Simulation summary

| compound | system | theory | remark | result |
|---|---|---|---|---|
| H-transfer step from adsorbed CCH2CH2CH(O)CHC to the Ru(0001) surface, CCH2CH2CH(O)CHC* → CCH2CHCH(O)CHC* + H* | - | harmonic transition-state theory on r2SCAN+rVV10//rev-vdW-DF2 | the same calculation in rev-vdW-DF2 missed its lab check on barriers | log10 of the rate constant of the forward reaction in s⁻¹ at 200 °C 2.7; log10 of the rate constant of the forward reaction in s⁻¹ at 300 °C 4.6; log10 of the rate constant of the forward reaction in s⁻¹ at 400 °C 6.0; log10 of the site-normalized backward rate constant in s⁻¹ at unit coverages, 300 °C 6.8 |
| surface decomposition of MoH2* to MoH* + H* on the Si termination of tetragonal-phase MoSi2(112) | - | rev-vdW-DF2 | this method puts whole depositions too far uphill | ΔE of reaction with adsorbates at infinite separation -0.07 eV |
| sinoite (disilicon dinitride oxide) | pair made of C substituting for N and a vacancy on the O sublattice (C_N–V_O), defect charge of +1 | r2SCAN | - | Bader charge of one N atom 3.5 Å from the defect center -2.31 e; Bader charge of one Si atom 3.5 Å from the defect center 2.95 e; Bader charge of one N atom 3.8 Å from the defect center -2.28 e; Bader charge of one O atom 3.9 Å from the defect center -1.64 e; Bader charge of one O atom 4.0 Å from the defect center -1.64 e; Bader charge of one N atom 4.0 Å from the defect center -2.29 e |
| model native oxide of Mo: a-MoO3, 4.1 OH nm⁻² | reaction [C6H6N]* + MoCl5 → Cl* + [C6H6N]MoCl4 at a full inhibitor layer of aniline (bound by aniline + OH* → C6H6N* + H2O; 2.7 per nm²), less one molecule per cell,, 1.46 nm² of surface per supercell | rev-vdW-DF2//r2SCAN+rVV10 | not checked against measurements; one patch of a glass that a learned potential made | reaction energy between isolated reactants and isolated products -0.03 eV |
| gas-phase dissociative electron attachment e⁻ + SiCl2(OEt) → SiCl2⁻ + OEt | - | r2SCAN-D4//ωB97X-D3(BJ) | not checked against measurements; a structure keeps a stray imaginary mode | 0 K thermochemical threshold energy 1.76 eV |
| gaseous ZrCl4(OH2) | name: aquatetrachlorozirconium | ωB97M-V//ωB97X-D3(BJ) | not checked against measurements | vertical ionization energy 11.27 eV; adiabatic IP 10.17 eV; electron affinity at the fixed neutral geometry 0.94 eV; electron affinity (adiabatic) 1.53 eV; vertical detachment energy of the anion 2.12 eV |
| H-terminated Si(100)-(2×1) with one H per dimer atom | reaction Si-H* + Hf(NEtMe)4 → Si-Hf(NEtMe)3* + HNEtMe (ligand exchange on a hydrogen-ended surface), slab model with a 1.18 nm² lateral cell | transition-state theory on HSE06-D3(BJ)//r2SCAN+rVV10 | not checked against measurements; a lower path may exist; crowded by its periodic images; the products lie above the transition state | log10 of the rate constant in s⁻¹ from the adsorbed state at 100 °C 5.5; log10 of the rate constant in s⁻¹ from the adsorbed state at 200 °C 7.0; log10 of the rate constant in s⁻¹ from the adsorbed state at 300 °C 8.0; log10 of the rate constant in s⁻¹ from the adsorbed state at 400 °C 8.8 |
| Mo(110) with half a monolayer of O adsorbed at three-fold hollows in a (2×1) pattern | surface Mo atom (bonded to 2 O and 10 Mo, and to Cl of the adsorbate; 1.1 Å below the adsorbate-free surface's top heavy atom; one of 2 alike) beside reacted Si2Cl6 (split into Cl4Si2 (on O) and 2 × Cl (on Mo)), adsorption density 0.89 nm⁻² | r2SCAN on r2SCAN+rVV10 geometries | other products may be lower | Q_Bader of Mo (ground state) 0.74 e; Q_Bader of Mo (final state, incl. core-hole charge) 0.27 e |